Calculated properties

According to HSE, Au on Al's site in wurtzite AlN [P63mc] (charge -1, spin 1/2, about C3v symmetry, nucleus: Al with 4 N at 1.84 to 1.91 Å, 3.09 Å from the atom with the most spin, mean of 3 alike) (remark: the isotropic part lacks core polarization) has an isotropic component of the aluminum-27 hyperfine interaction of 2.35 MHz and a ²⁷Al anisotropic hyperfine constant b (A∥ = a + 2b) of 0.79 MHz. At the r²SCAN on HSE06 geometries level, the V$_{\mathrm{O}}$-V$_{\mathrm{O}}$ associate in θ-Al$_2$O$_3$ [C2/m, no. 12] (charge +1, spin 1/2, on the O site with 3 Al at a mean 1.83 Å and the O site with 3 Al at a mean 1.79 Å, about C1 symmetry, nucleus: Al with 3 O at 1.77 to 1.82 Å, 2.62 Å from the atom with the most spin) (remark: this charge is never the stable one; the isotropic part lacks core polarization) shows an isotropic component of the aluminum-27 hyperfine interaction of 128 MHz and a ²⁷Al anisotropic hyperfine constant b (A∥ = a + 2b) of 8.13 MHz.